Computed values

N8 Pb3 Si3 (P-6, No. 174) / PBEsol0 / calculated smallest direct gap 1.966 eV
Ge1 Si1 (P63mc, No. 186) / HSE06 / bulk modulus 85 GPa
YSc2GaC (P4/mmm), on the lattice of YSc2AlC / r²SCAN / mean distance to the nearest neighbour 2.489 Å / mean distance from the Ga site to its 12 nearest neighbours 3.282 Å
Co2Pd2Fe (I4mm) / HSE06 / calculated band gap 0.00 eV
Ge1 Ru2 Si1 (P21, No. 4) / PBEsol / volume 13.5 Å³/atom
NiMoF6 (R-3) / r²SCAN / volume 12.6 Å³/atom
In2 Nb3 Zn1 (P4/mmm, No. 123), on the lattice of Zr3ZnIn2 / SG4 (remark: doubtful) / density of states within about 0.2 eV of the Fermi level 0.485 states/eV per atom
Ba1 P2 Zr1 (R-3m, No. 166) / SCAN+rVV10 / volume 24.7 Å³/atom